DFT-r2SCAN run on amorphous InGaZnO4 of low density (5.53 g/cm³), O atom (bonded to 2 In and 2 Ga; 3.02 Å from the defect) at an O vacancy (charge 0; the missing O was bonded to 1 In and 2 Ga; nearest metals Ga at 1.5 Å, In at 1.7 Å, Ga at 2.5 Å, Zn at 3.3 Å and In at 3.4 Å) (remark: not checked against measurements; a learned potential made the glass; with the core hole its sign may differ) finished: initial-state O 1s core-level binding energy shift relative to the O average in the defect-free film = 0.12 eV, defect-induced initial-state shift in the O 1s binding energy of the same atom = -0.21 eV
ωB97M-V/SMD//B3LYP-D4 with 12 explicit outer waters run on aqueous-phase conversion of [AsO2(HO2)2]⁻ to [AsO2(HO2)2(OH)]²⁻ that consumes H2O and liberates H⁺, ligand, in any protonation state: peroxide (remark: this method missed its lab check; the method's mean absolute error on like measurements is 1.6 log units; a structure keeps a stray imaginary mode) finished: acidity constant pK_a at 25 °C = 10.0, ΔrG° at 25 °C = 57.0 kJ/mol
HSE06//r²SCAN+rVV10 run on F adsorbed on clean diamond C(100)-2×1 with unbuckled dimers, 15.8 atoms/nm², reaction HF(g) → F(surface) + 1/2 H2(g), 1.01 nm² cell (remark: r2SCAN+rVV10 missed its lab check on metals; r2SCAN+rVV10's magnetism here may be an artefact) finished: mean energy change of the reaction on going from zero to this coverage = -0.81 eV
PBE0-D3(BJ) run on gas-phase reaction HfCl3(NMe2) → HfHCl3 + MeN=CH2 (remark: not checked against measurements) finished: heat of reaction at 298 K (ΔH, negative if exothermic) = 239.1 kJ/mol, ΔrS(298 K, 1 bar) = 161 J/(mol K)
DFT-HSE06 run on an O vacancy with added S near the interface of amorphous SiO2 on amorphous InGaZnO4 (model 2), 1.7 Å into the amorphous SiO2 from interface 1 (remark: one site in one model; shallow levels aren't counted) finished: stable defect charge at EF − EV = 0, with EV that of a-InGaZnO4 = 2 e, equilibrium charge state at EF = EC in a-InGaZnO4 = 0.00 e
DFT-r2SCAN run on β-gallium sesquioxide, defect pair of Ge substituting for Ga and H in an interstitial position (Ge_{Ga}–H_{i}), in its lowest form at each charge (remark: the pair may not be bound; not checked against measurements) finished: charge-state +2 relaxation volume, Fermi level pinned to the valence band edge = 1.8 Å³, ΔV_rel (q = +2, EF = EC) = 16.3 Å³, ∂E^f/∂ε_biax, (001) plane, tensile ε > 0, q = +2, EF = VBM = -41 meV/%, strain derivative of the defect formation energy under uniaxial tension along [100], charge state +2, Fermi level at the VBM = -16 meV/%
DFT-r2SCAN run on Al7BN8 (Cm), P in an interstitial position (P_{i}), an ordered alloy (remark: the spin is unsure; a lower state may be missing) finished: unpaired-spin count for q = +3 = 0.0, unpaired-spin count for q = +1 = 0.0, unpaired-spin count for q = 0 = 1, unpaired-spin count for q = -1 = 0.0, unpaired-spin count for q = -3 = 0.0, P site-projected magnetic moment inside the PAW augmentation sphere, defect charge 0 = 0.29 μ_B
DFT-HSE06 run on diamond cubic Si (Fd-3m), Al on Si's site next to interstitial Ni, charge 0, spin 1/2, about Cs symmetry, nucleus: Ni with 5 Si at 2.31 to 2.38 Å and 1 Al at 2.36 Å, part of the defect and with the most spin finished: net unpaired spin inside the atomic Voronoi polyhedron = 0.466 electrons, p contribution to the site's PAW-sphere spin magnetisation = -0.002 electrons, integrated d spin density inside the atomic PAW sphere = 0.497 electrons
RPBE run on single Si atom adsorbed on Mo(110) (remark: the same calculation in r2SCAN+rVV10 missed its lab check on barriers) finished: adatom migration barrier for hopping in the most favourable direction = 0.698 eV
RPBE run on single Rh adatom at a step running parallel to the close-packed rows of Rh(100) finished: energy at the lower step edge relative to the terrace = -0.336 eV
r²SCAN on r²SCAN+rVV10 geometries run on O(2×2)/Ru(0001) surface with hcp-site O at 1/4 ML coverage, C atom (bonded to 3 H and N; one of 8 alike) of intact adsorbed Ti(NMe2)4, coverage 0.99 per nm² finished: ground-state Bader charge of C = 0.35 e, atoms-in-molecules (AIM) charge on C with the core vacancy present and its charge counted = -0.77 e, ΔN_Bader of the adsorbate (core-hole state minus ground state, overestimates charge transfer) = 0.54, initial-state C 1s CLS range over like atoms (max − min) = 0.57 eV
optB88-vdW//r²SCAN+rVV10 run on amorphous Si3N4, surface groups: 4.3 NH2/nm² + 4.3 NH/nm², reaction C7H5O2* + H* → C6H6 + CO2* at a full inhibitor layer of benzoic acid (bound by PhCOOH + NH2* → C7H5O2* + NH3; 4.3 per nm²), 1.16 nm² cell (remark: r2SCAN+rVV10 missed its lab check on layers' densities and losses; its edge-sharing tetrahedra may be unusually reactive; one patch of a glass that a learned potential made; the slab has a lower form) finished: barrier height = 3.66 eV, energy change of reaction, with the products still adsorbed = 0.29 eV, energy change of reaction, with the gaseous product released from the surface = 0.99 eV, reaction energy for desorption of the gaseous product = 0.69 eV